* TiFe₄Ir [#216], [001] axis strained uniaxially by -1.2%: vdW-DF-cx computed Eg 0.00 eV
* La₂TiZnAs₂O₂ [#115], in the unit cell of La₂TiZnSb₂O₂: PBEsol+DMFT computed Eg 0.00 eV
* Ca₃CoO [#221], 120° spin-spiral state: HSE06 computed Eg 0.00 eV
* SrIn2SnO6 [R-3], +0.5% biaxial strain in the (0001) plane: HSE06 computed Eg 3.88 eV
* Rb₂TlPO₄ [#44], in the unit cell of K₂TlPO₄: RS-DDH computed Eg 6.25 eV
* KNiSbBr₂Cl₄ [#5]: M05 computed Eg 3.56 eV
* PS3F [Pc], +2.4% biaxial strain in the (100) plane: revPBE0 computed Eg 4.14 eV
* K2ZnGeSe4 [P4/nbm]: r²SCAN computed Eg 1.65 eV